Simulation summary

Calculations on Na4MoWO8 (F-43m) with GGA-PBEsol yield a calculated electronic band gap of 4.54 eV.